First-principles data

## decomposition of surface-bound HCOOH to surface-bound COOH and H on Ru(0001) with 5.9 coadsorbed CH₃ per nm², in-plane cell area 1.02 nm²
harmonic transition-state theory on rev-vdW-DF2 results
remark: this method missed its lab check on clean surfaces' barriers; any barrier to entering the layer is left out
base-10 logarithm of the reaction probability per incident gas molecule at 300 °C, if not blocked by the layer: -1.4